Calculated properties

r2SCAN run on Li2AuGe (space group No. 216), (100)-oriented surface, a half-occupied layer of LiAu termination above LiGe finished: work function Φ = 3.45 eV